| compound | system | method | remark | infrared intensity (per cell, field normal to the surface) [km/mol] |
|---|---|---|---|---|
| OH-terminated α-cristobalite SiO2(101) with 4.9 single Si-OH groups per nm² | band of the Hf-O stretch of OH bonded to Hf (mixed with the bend of OH bonded to Hf; the 3rd highest in wavenumber of 3 such; 2 modes per cell) at the reacting site before the step Hf-O-H* + InMe3 → Hf-O-InMe2* + CH4 (earlier: HfCl4 binds at O-H and loses Cl as HCl, then H2O replaces the grafted group's Cl with OH, releasing HCl (three times)), A_cell = 1.6 nm² | r²SCAN+rVV10 | not checked against measurements | 14 |